Calculated properties

Calculations on RuCp2 adsorbed on Ru(0001) precovered with 3.8 CO per nm² (A = 1.59 nm²) with optB88-vdW//rev-vdW-DF2 (remark: the same calculation in rev-vdW-DF2 missed its lab check on clean surfaces) yield a binding energy to the surface (negative if bound) of -1.45 eV and a weakening of adsorption relative to the clean surface (positive if weaker) of -0.38 eV. Calculations on PH3 adsorbed on zinc-blende ZnS(110), with one H2S for each top Zn, a third of them split into SH and H (coverage 0.82 per nm², intact) with RPBE-D3//r²SCAN+rVV10 (remark: not checked against measurements) yield a ΔE_ads (negative means binding) of -0.26 eV. Calculations on Si3H8 adsorbed on Ni-terminated δ-Ni2Si(100) (axes b < a < c) precovered with 13.4 Si per nm² (1.05 nm² cell) with optB88-vdW//rev-vdW-DF2 (remark: the same calculation in rev-vdW-DF2 missed its lab check on clean surfaces) yield a binding energy to the surface (negative if bound) of -0.72 eV. With rev-vdW-DF2, we obtain for HCOOH* on Rh(111) at an acac precoverage of 1.9 nm⁻² (1.57 nm² cell, acac: acetylacetonate) (remark: this method missed its lab check on clean surfaces) a binding energy to the surface (negative if bound) of -0.80 eV. Calculations on CHF₃ adsorbed on bare wurtzite-phase ZnO(101̄0) (associative (non-dissociative) adsorption at 0.75 nm⁻²) with RPBE-D3//r²SCAN+rVV10 (remark: not checked against measurements) yield a ΔE_ads (negative means binding) of -0.38 eV. With HSE06-D3//r²SCAN+rVV10, we obtain for SiMe4 adsorbed on bare GaN(10-10) (associative (non-dissociative) adsorption at 1.01 nm⁻²) (remark: not checked against measurements) a ΔE_ads (negative means binding) of -0.92 eV. Calculations on HCOOH adsorbed on Mo(110) precovered with 10.7 CO per nm² (1.12 nm² cell) with r²SCAN+rVV10//rev-vdW-DF2 (remark: the same calculation in rev-vdW-DF2 missed its lab check on clean surfaces) yield a binding energy to the surface (negative if bound) of -1.00 eV and a weakening of adsorption relative to the clean surface (positive if weaker) of 0.93 eV. Calculations on pyridine adsorbed on bare rutile GeO2(110) (associative (non-dissociative) adsorption at 0.93 nm⁻²) with HSE06-D3//r²SCAN+rVV10 (remark: depends on the slab's thickness) yield a ΔE_ads (negative means binding) of -1.95 eV. Calculations on adsorbed SiH₃N(CH₃)₂ on the silicon-terminated (111) surface of CoSi₂ already bearing 3.6 CO per square nanometer (A = 1.12 nm²) with rev-vdW-DF2 (remark: this method missed its lab check on clean surfaces) yield a binding energy to the surface (negative if bound) of -1.00 eV and a weakening of adsorption relative to the clean surface (positive if weaker) of 0.01 eV. Calculations on SiH3CH3 adsorbed on Ru/Si-terminated CsCl-type RuSi(110) precovered with 13.4 O per nm² (0.97 nm² cell) with r²SCAN+rVV10//rev-vdW-DF2 (remark: the same calculation in rev-vdW-DF2 missed its lab check on clean surfaces; the surface itself rearranges; the layer rearranges into a lower form than its reference; it may split as it lands; may include a further rebuilding of the surface) yield a binding energy to the surface (negative if bound) of -0.32 eV. With r²SCAN+rVV10//rev-vdW-DF2, we obtain for atomic I adsorbed on Si-terminated tetragonal WSi2(112) precovered with 14.5 F per nm² (1.24 nm² cell) (remark: the same calculation in rev-vdW-DF2 missed its lab check on clean surfaces; the surface itself rearranges; the layer rearranges into a higher form than its reference, and a lower one may exist; an adsorbed state may be short-lived; the layer has a lower arrangement that the search missed; may include a further rebuilding of the surface) a binding energy to the surface (negative if bound) of -2.03 eV and a weakening of adsorption relative to the clean surface (positive if weaker) of 0.82 eV. With ωB97M-V//r²SCAN+rVV10, we obtain for NO adsorbed on hydroxylated bixbyite In2O3(111), with 3.4 bridging OH per nm² (coverage 0.56 per nm², intact) (remark: not checked against measurements) a ΔE_ads (negative means binding) of -0.23 eV. Calculations on adsorbed SiH₄ on Si-terminated Mo₃Si(110) carrying 5.9 pre-adsorbed I per nm² (A = 1.35 nm²) with rev-vdW-DF2 (remark: this method missed its lab check on clean surfaces) yield a binding energy to the surface (negative if bound) of -0.16 eV. With ωB97M-V//r²SCAN+rVV10, we obtain for Ti(NMe2)4 adsorbed on fluorinated bixbyite Y2O3(111), with 3.1 bridging F per nm² (associative (non-dissociative) adsorption at 0.52 nm⁻²) (remark: not checked against measurements) a ΔE_ads (negative means binding) of -2.10 eV. Calculations on chd adsorbed on Ir(111) precovered with 3.1 acac per nm² (1.61 nm² cell, acac: acetylacetonate, chd: 1,3-cyclohexadiene) with rev-vdW-DF2 (remark: this method missed its lab check on clean surfaces; the layer has a lower arrangement that the search missed; the search may have missed a lower arrangement of the layer) yield a binding energy to the surface (negative if bound) of -0.39 eV. Calculations on SiHCl₃ on silicon-terminated tetragonal MoSi₂(112) with a pre-existing PF₃ coverage of 4.0 per nm² (A = 1.24 nm²) with optB88-vdW//rev-vdW-DF2 (remark: the same calculation in rev-vdW-DF2 missed its lab check on clean surfaces; an adsorbed state may be short-lived; the layer has a lower arrangement that the search missed; the search may have missed a lower arrangement of the layer) yield a binding energy to the surface (negative if bound) of -0.65 eV and a weakening of adsorption relative to the clean surface (positive if weaker) of -0.14 eV. With ωB97M-V//r²SCAN+rVV10, we obtain for SiMe3(NMe2) adsorbed on bare monoclinic ZrO2(001) (associative (non-dissociative) adsorption at 0.93 nm⁻²) (remark: not checked against measurements; the surface is metastable, as it has a lower form; a bond of the surface opens) a ΔE_ads (negative means binding) of -1.91 eV. Calculations on hexafluorobutadiene adsorbed on bare monoclinic HfO2(001) (associative (non-dissociative) adsorption at 0.95 nm⁻²) with HSE06-D3//r²SCAN+rVV10 (remark: not checked against measurements; the surface is metastable, as it has a lower form; at best metastable, as a reacted form is lower in r2SCAN+rVV10; a bond of the surface opens) yield a ΔE_ads (negative means binding) of -2.22 eV. Calculations on Hf(NMe2)4 adsorbed on fluorinated hexagonal La2O3(0001), with 15.0 F per nm² (associative (non-dissociative) adsorption at 0.83 nm⁻²) with ωB97M-V//r²SCAN+rVV10 (remark: not checked against measurements; one of several forms of this termination; the surface is metastable, as it has a lower form) yield a ΔE_ads (negative means binding) of -2.03 eV. With RPBE//rev-vdW-DF2, we obtain for the Al(CH₃)₃ adsorbate on the Al termination of θ-CuAl₂(001) with an existing iodine adlayer of 6.8 atoms nm⁻² (A = 1.46 nm²) (remark: the same calculation in rev-vdW-DF2 missed its lab check on clean surfaces; the surface itself rearranges) a binding energy to the surface (negative if bound) of 0.14 eV. Calculations on Zr(NMe2)4 adsorbed on Si0.5Ge0.5(100)-(2×1), with one Cl on each dimer atom (associative (non-dissociative) adsorption at 0.82 nm⁻²) with HSE06-D3//r²SCAN+rVV10 (remark: not checked against measurements; the gap nearly closes, so it's sensitive to the cell and method; one random arrangement of the alloy; at best metastable, as a reacted form is lower in r2SCAN+rVV10) yield a ΔE_ads (negative means binding) of -0.67 eV. Calculations on NO surface species on a NiAl(100) slab with aluminum termination with RPBE//rev-vdW-DF2 (remark: the same calculation in rev-vdW-DF2 missed its lab check) yield a binding energy to the surface (negative if bound) of -3.18 eV and a formation energy relative to NH₃(g), H₂O(g) and H₂(g) of 0.92 eV. Calculations on Ni(iPr-amd)2 adsorbed on Ni/Si-terminated NiSi(111) precovered with 7.8 Ni per nm² (1.54 nm² cell, iPr-amd: N,N'-diisopropylacetamidinate) with r²SCAN+rVV10//rev-vdW-DF2 (remark: the same calculation in rev-vdW-DF2 missed its lab check on clean surfaces; the surface itself rearranges; close to its periodic image, so may depend on the cell's size) yield a binding energy to the surface (negative if bound) of -4.55 eV. Calculations on the SiH₂Cl₂–graphite(0001) adsorption system (associative (non-dissociative) adsorption at 0.77 nm⁻²) with RPBE-D3//r²SCAN+rVV10 (remark: not checked against measurements) yield a ΔE_ads (negative means binding) of -0.34 eV.